Computed values

AgGeF5 in C2/c by r²SCAN shifted to the HSE06 gap → refractive index (589 nm, 7° from c) 1.50, RI at 589 nm (along b) 1.51, index of refraction at 589 nm approximately perpendicular to the bc-plane 1.52
LaMg2Bi2 in P-3m1 by r²SCAN+rVV10 → Mg quadrupolar coupling constant CQ (absolute value) 0.573 MHz, highest Mg NQR frequency 0.172 MHz, zz component of the Bi electric-field-gradient tensor in its principal axis system -2.42 ×10²¹ V/m², EFG asymmetry parameter η at the Bi site 0.00, Bi quadrupolar coupling constant CQ (absolute value) 24.7 MHz, highest Bi NQR frequency 4.11 MHz
Zn2Ga4Al3 in P3m1 by r2SCAN → Re(ε) at 633 nm -59, imaginary part of the dielectric function at 633 nm 12
LiCaRhF6 in P-31c by r2SCAN → average volume per atom 13 Å³/atom
MgNbNi6 in P4/mmm by r2SCAN → zz component of the Mg electric-field-gradient tensor in its principal axis system 0.11 ×10²¹ V/m², EFG asymmetry parameter η at the Mg site 0.00, Mg quadrupolar coupling constant CQ (absolute value) 0.527 MHz, highest Mg NQR frequency 0.158 MHz, zz component of the Nb electric-field-gradient tensor in its principal axis system 0.67 ×10²¹ V/m², EFG asymmetry parameter η at the Nb site 0.00
MnNiRuGe in F-43m by r²SCAN + spin-orbit coupling → spin-only saturation magnetization μ₀M_s 1.13 T
ErCrO4 in I4122 by r²SCAN+U shifted to the HSE06 gap → no(589 nm) 2.49, refractive index for 589 nm light polarised parallel to the c-axis 2.62
Pb2InI5 in I4/mcm by r²SCAN+rVV10 → average Bader volume of Pb 25.7 Å3, average Bader volume of In 31.2 Å3, average Bader volume of I 42.6 Å3
VWFe in P4/nmm by r2SCAN → interband imaginary permittivity ε″ at 0.5 eV 42, interband imaginary permittivity ε″ at 0.75 eV 37, interband imaginary permittivity ε″ at 1 eV 34, interband imaginary permittivity ε″ at 1.25 eV 31, interband imaginary permittivity ε″ at 1.5 eV 31, interband imaginary permittivity ε″ at 2 eV 27
Y3Au4Zn4 in Immm by r2SCAN → shortest Au–Zn bond length 2.53 Å, shortest Y–Au bond length 3.10 Å
LaBiO3 in R-3 by r²SCAN + spin-orbit coupling → electronic band gap at the r2SCAN+SOC level 3.16 eV
Mo4AlGeC2 in P-6m2 by r2SCAN → Mo 4d PDOS at EF (states/eV/Mo atom) 0.84, Al 3p PDOS at EF (states/eV/Al atom) 0.15, Ge 4s PDOS at EF (states/eV/Ge atom) 0.055, Ge 4p PDOS at EF (states/eV/Ge atom) 0.21, C 2p PDOS at EF (states/eV/C atom) 0.11